Li2SrSnO4 (space group I-42m), (101) surface
functional: DFT (r2SCAN)
surface energy σ: 1.00 J m-2

In3Se2S2 (space group C2/m)
functional: DFT (r2SCAN)
V/N: 25.1 Å³ per atom